formula, system, theory, remark, result
amorphous 10:1:1 indium-gallium-zinc oxide, nearest metal to an H on metal at an O vacancy holding two H (charge +2), HSE06 ΔSCF on r2SCAN geometries, "not checked against measurements; a learned potential made the glass; without the cell's charged background, about 0.2 eV higher per unit of positive charge", "core-level In 3d binding-energy shift (relative to its element's mean in the defect-free film, mean over 4 sites where that is In) 0.34 eV; core-level In 3d binding-energy shift (relative to its element's mean in the defect-free film, lowest of 4 sites where that is In) 0.21 eV; core-level In 3d binding-energy shift (relative to its element's mean in the defect-free film, highest of 4 sites where that is In) 0.69 eV"
am-InGaZnO4, "In atom (with a share of the trapped electrons; neighbours O at 2.19, 2.21, 2.27 and 2.40 Å; nearest metal Zn at 3.09 Å; 2.66 Å from the defect) at interstitial H (charge -1; as a hydroxyl; nearest metals Ga at 2.3 Å, Ga at 2.4 Å, Zn at 2.4 Å, In at 2.6 Å and Zn at 2.7 Å)", HSE06 ΔSCF on r2SCAN geometries, "not checked against measurements; a learned potential made the glass; it may ionize in a larger cell; metals trap two of the electrons, and in HSE06 such forms are almost never as stable as charge +1; includes a lasting rearrangement of the glass; without the cell's charged background, about 0.2 eV higher per unit of positive charge", core-level In 3d binding-energy shift (relative to its element's mean in the defect-free film) -0.88 eV
a-InGaO (In:Ga = 1:1), "In atom (with a share of the trapped electrons; neighbours O at 2.14, 2.16 and 2.17 Å; nearest metal Ga at 2.67 Å; 3.5 Å from the defect) at interstitial H (charge -1; as a hydroxyl; nearest metals Ga at 2.4 Å, Ga at 2.5 Å, In at 2.7 Å, In at 2.7 Å and Ga at 2.7 Å)", r2SCAN ΔSCF, "not checked against measurements; a learned potential made the glass; metals trap two of the electrons, and in HSE06 such forms are almost never as stable as charge +1; includes a lasting rearrangement of the glass; without the cell's charged background, about 0.2 eV higher per unit of positive charge", core-level In 3d binding-energy shift (relative to its element's mean in the defect-free film) -0.50 eV
amorphous 3:1:2 indium-gallium-zinc oxide, "In atom (with a share of the trapped electrons; neighbours O at 2.11, 2.13 and 2.17 Å; nearest metal In at 2.80 Å; 3.19 Å from the defect) at an O vacancy holding one H (charge -1; as H on metal; the missing O was bonded to 1 In, 1 Ga and 2 Zn; nearest metals Zn at 1.9 Å, Ga at 1.9 Å, Zn at 2.4 Å, In at 3.2 Å and Ga at 3.4 Å)", r2SCAN ΔSCF, "not checked against measurements; a learned potential made the glass; it may ionize in a larger cell; metals trap two of the electrons, and in HSE06 such forms are almost never as stable as charge +1; without the cell's charged background, about 0.2 eV higher per unit of positive charge", core-level In 3d binding-energy shift (relative to its element's mean in the defect-free film) -0.17 eV
cubic In2O3, "phosphorus incorporated on the oxygen sublattice, charge +1, atom: In with 4 O at 2.09 to 2.18 Å and 1 P at 2.34 Å, 2.3 Å from the defect", PBEsol ΔSCF on r2SCAN geometries, "such values missed their lab check, which had only other elements", core-level In 3d binding-energy shift (relative to the same site in the perfect crystal) 0.30 eV; core-level In 3d binding-energy shift (relative to the mean over In's sites in the perfect crystal) 0.31 eV
amorphous 5:1:6 indium-gallium-zinc oxide, "In atom (neighbours O at 2.11, 2.13, 2.16, 2.19 and 2.21 Å; nearest metal Zn at 3.17 Å; 2.5 Å from the defect) at interstitial H (charge +1; as a hydroxyl; nearest metals Zn at 2.5 Å, In at 2.5 Å, Ga at 2.6 Å, Zn at 2.7 Å and Zn at 3.0 Å)", r2SCAN ΔSCF, "not checked against measurements; a learned potential made the glass; includes a lasting rearrangement of the glass; without the cell's charged background, about 0.2 eV higher per unit of positive charge", core-level In 3d binding-energy shift (relative to its element's mean in the defect-free film) 0.53 eV
a-InZnO (In:Zn = 1:3), "In atom (with a share of the trapped electrons; neighbours O at 2.20, 2.21, 2.23, 2.26 and 2.39 Å; nearest metal Zn at 2.88 Å; 1.75 Å from the defect) at an O vacancy (charge 0; the missing O was bonded to 2 In and 2 Zn; nearest metals In at 1.7 Å, Zn at 2.3 Å, In at 2.5 Å, Zn at 2.6 Å and Zn at 3.1 Å)", HSE06 ΔSCF on r2SCAN geometries, not checked against measurements; a learned potential made the glass; it may ionize in a larger cell; includes a lasting rearrangement of the glass, core-level In 3d binding-energy shift (relative to its element's mean in the defect-free film) -0.70 eV
amorphous 4:2:3 indium-gallium-zinc oxide, "In atom (with a share of the trapped electrons; neighbours O at 2.11, 2.15, 2.27 and 2.45 Å; nearest metal Ga at 2.71 Å; 1.77 Å from the defect) at an O vacancy holding one H (charge -1; as H on metal; the missing O was bonded to 1 In, 1 Ga and 1 Zn; nearest metals Ga at 1.4 Å, In at 1.8 Å, Zn at 2.2 Å, In at 3.2 Å and Zn at 3.3 Å)", HSE06 ΔSCF on r2SCAN geometries, "not checked against measurements; a learned potential made the glass; it may ionize in a larger cell; metals trap two of the electrons, and in HSE06 such forms are almost never as stable as charge +1; without the cell's charged background, about 0.2 eV higher per unit of positive charge", core-level In 3d binding-energy shift (relative to its element's mean in the defect-free film) -0.46 eV